r2SCAN+U+rVV10 predicts that Fe3O2Br5 [No. 44] has a net magnetic moment μ of 0.0 μB/atom.
r2SCAN+U predicts that LuZnFeO4 [No. 160] has an enthalpy of formation of -2.5 eV per atom.
r2SCAN+U+rVV10 gives Cs2MoICl5 [No. 5] a mass per unit volume of 3.80 g/cm³ and an E_hull (compound itself excluded from the hull) of 61 meV per atom.
r2SCAN+rVV10 predicts that PbGe10Te6 [No. 166] has a mass per unit volume of 6.21 g/cm³, a cohesive energy per atom of 3.48 eV per atom and a DOS at the Fermi level of 0.07 per eV per atom.
DFT (r2SCAN) gives Ba2CoTaO6 [No. 139] an enthalpy of formation of -2.8 eV per atom.
DFT (r2SCAN) predicts that Na2MnOsO6 [No. 14] has a maximum magnetic moment on an individual atom of 2.37 μB, a μ_0M of 0.17 T, an absolute DOS spin polarization at E_F of 52 % and a ferromagnetic stabilization energy relative to the lowest competing magnetic order of 39 meV per magnetic atom.
DFT (r2SCAN) gives Lu(SO4)(OH) [No. 62] a volume of 11 A^3/atom.
r2SCAN+U predicts that Ba3FeO5 [No. 72] has an enthalpy of formation of -2.5 eV per atom.
r2SCAN+rVV10 predicts that Fr3SnBr5 [No. 123] has an enthalpy of formation of -1.6 eV per atom.
DFT (r2SCAN) gives LiNi3B2 [No. 180] a shear modulus of 84 GPa and a Young's modulus E of 220 GPa.
r2SCANh predicts that Na2SrTa2O7 [No. 139] has a calculated band-gap energy of 3.5 eV.
DFT (r2SCAN) gives SrOsB [No. 129] an enthalpy of formation of -0.2 eV per atom.
DFT (r2SCAN) gives GdHg2 [P6/mmm] a mass per unit volume of 12.81 g/cm³, an E_hull (compound itself excluded from the hull) of -34 meV per atom, a cohesive energy per atom of 2.14 eV per atom and a DOS at the Fermi level of 0.55 per eV per atom.
vdW-DF-cx gives Sm(OH)S·H2O [Pm] an E_hull (compound itself excluded from the hull) of 56 meV per atom.
hybrid DFT (HSE06) predicts that KSiBO4 [No. 173] has a calculated band-gap energy of 7.3 eV.
DFT (PBE) gives K2LiNiH6 [Fm-3m] a volume of 12 A^3/atom.
DFT (r2SCAN) gives BaTl [No. 221] a volume of 40 A^3/atom.
DFT (r2SCAN) predicts that KIr2SbAs [No. 129] has a bulk modulus K of 52 GPa.
PBEsol+U+V (U and V by linear response) gives MgMnCl4 [No. 10] (element: Mn) a largest magnetic moment on any atom calculated with PBEsol+U+V of 4.48 μB.
DFT (r2SCAN) gives HfZrO4 [No. 6] a mass per unit volume of 8.19 g/cm³, an E_hull (compound itself excluded from the hull) of 37 meV per atom and a cohesive energy per atom of 7.64 eV per atom.
hybrid DFT (HSE06) predicts that ScInS2 [No. 166] has a calculated E_g (direct) of 2.12 eV.
DFT (PBE) predicts that marcasite-type OsP2 has a shear modulus of 156.2 GPa and a Young's modulus E of 375 GPa.
r2SCAN+U predicts that PdMoF7 [No. 74] has a net magnetic moment μ of 0.1 μB/atom.
DFT (PBE) gives Tl5Nb2S4Cl9 [No. 71] a calculated band-gap energy of 1.6 eV.